* NbWMo2Se8 (P3m1), -3% biaxial strain in the (0001) plane: r²SCAN+rVV10 density of states within about 0.4 eV of the Fermi level 0.237 states/eV per atom
* Au4Ga4S3Se5 (P3m1): LDA density of states within about 0.4 eV of the Fermi level 0.445 states/eV per atom
* Ge5C (P-62m), +2% biaxial strain in the (0001) plane: PBEsol density of states within about 0.4 eV of the Fermi level 0.116 states/eV per atom
* PtSSe (P3m1), P3m1-type order, 20% pairs of dissimilar atoms: LDA density of states within about 0.4 eV of the Fermi level 0.216 states/eV per atom
* SnMo3Se8 (Imm2): rev-vdW-DF2 density of states within about 0.4 eV of the Fermi level 0.269 states/eV per atom
* Ti5Ge3 (P6_3/mcm), -1% equibiaxial strain in (0001): LDA density of states within about 0.4 eV of the Fermi level 0.734 states/eV per atom
* Nb2CN (P-3m1), P-3m1 order with 8% unlike pairs: PBEsol density of states within about 0.4 eV of the Fermi level 0.390 states/eV per atom
* SnZnO2 (P4mm), under 1.5 GPa: r²SCAN+rVV10 density of states within about 0.4 eV of the Fermi level 0.147 states/eV per atom
* ZrTi6N7 (C2/m), +1.6% equibiaxial strain in (001): optB88-vdW density of states within about 0.4 eV of the Fermi level 0.436 states/eV per atom
* HfWTi2O8 (Cmmm), -3% uniaxial strain along [100], other dimensions held: r2SCAN density of states within about 0.4 eV of the Fermi level 0.301 states/eV per atom, spin polarisation near the Fermi level 68.71 %, largest spin moment on one atom 0.557 μB, energy relative to the unstrained cell 17.79 meV/atom, uniaxial stress, positive in tension -17.64 GPa
* KCu4In6 (P-6m2), in the KAu4In6 lattice: r2SCAN density of states within about 0.4 eV of the Fermi level 0.318 states/eV per atom
* RuIrO4 (P2_1/c), (001) biaxial strain, ε∥ = -4.5%, ε⊥ = 0: vdW-DF density of states within about 0.4 eV of the Fermi level 0.515 states/eV per atom
* Pb3HfNb2O9 (Cmmm), uniaxial [010] strain of +1%: PBE density of states within about 0.4 eV of the Fermi level 0.323 states/eV per atom, energy relative to the unstrained cell 0.568 meV/atom, uniaxial stress, positive in tension 1.461 GPa
* LiLaVAs2 (Pmmm), FM: WC density of states within about 0.4 eV of the Fermi level 0.617 states/eV per atom, spin polarisation near the Fermi level 23.10 %, largest spin moment on one atom 1.754 μB
* ReMoO6 (P4/nmm), -3% biaxial strain in the (001) plane: r2SCAN (remark: doubtful) density of states within about 0.4 eV of the Fermi level 0.194 states/eV per atom, energy relative to the unstrained cell 37.16 meV/atom
* LuAu3Al7 (R-3c), uniaxial [11-20] strain of +0.5%: PBE density of states within about 0.4 eV of the Fermi level 0.198 states/eV per atom, energy relative to the unstrained cell 0.182 meV/atom, uniaxial stress, positive in tension 0.630 GPa
* ordered Ni2Ge0.75Si0.25 (Pmm2): WC density of states within about 0.4 eV of the Fermi level 0.561 states/eV per atom
* ordered W0.5Mo0.5B2 (R-3m), -0.75% equibiaxial strain in (10-10): PBEsol density of states within about 0.4 eV of the Fermi level 0.276 states/eV per atom, energy relative to the unstrained cell 2.707 meV/atom, mean in-plane stress, positive in tension -5.898 GPa
* ordered Ta0.5Nb0.5Ru (P4mm), under 2 GPa: r2SCAN (remark: doubtful: the average over energy may be far from the value at the Fermi level itself, and can even change the other way) density of states within about 0.4 eV of the Fermi level 0.762 states/eV per atom
* Hf2CN (Cm): LDA density of states within about 0.4 eV of the Fermi level 0.224 states/eV per atom
* Nb2MoVO8 (Cmm2): PBEsol (remark: not the ground state) density of states within about 0.4 eV of the Fermi level 0.413 states/eV per atom, spin polarisation near the Fermi level 13.52 %, largest spin moment on one atom 1.108 μB
* PtRh2Ni3Al6 (Pmm2): PBE density of states within about 0.4 eV of the Fermi level 0.450 states/eV per atom
* InB5As6 (Amm2): rev-vdW-DF2 density of states within about 0.4 eV of the Fermi level 0.092 states/eV per atom
* CoNi4Si10 (R-3m): r2SCAN density of states within about 0.4 eV of the Fermi level 0.197 states/eV per atom